r2SCAN predicts that monoclinic C₇GeSi₈ [Pm, no. 6] (remark: doubtful: it includes the strain energy of another functional's geometry) has a formation energy referenced to the Pm phases of SiGe and SiC of 18.90 meV per atom.
r2SCAN predicts that monoclinic CGeSi₂ [Pm, no. 6] (remark: doubtful: it includes the strain energy of another functional's geometry) has a formation energy referenced to the Pm phases of SiGe and SiC of 33.96 meV per atom.
PW91 predicts that monoclinic ordered Si₁.₅Ge₀.₅C [Pm, no. 6] (remark: doubtful: it includes the strain energy of another functional's geometry) has a formation energy referenced to the Pm phases of SiGe and SiC of 33.06 meV per atom.
PW91 predicts that monoclinic C₅GeSi₆ [Pm, no. 6] (remark: doubtful: it includes the strain energy of another functional's geometry) has a formation energy referenced to the Pm phases of SiGe and SiC of -35.56 meV per atom.